Computed values

HSE06+D3(BJ) gives C12H18Cd2Cl4N6Se2 (space group P-1, no. 2) a K0 of 13 GPa.

PET-OMat-S (machine-learned potential) predicts that Ta2MnCuPt12 (space group I4/mmm, no. 139) has a V/N of 15.5 Å3/atom.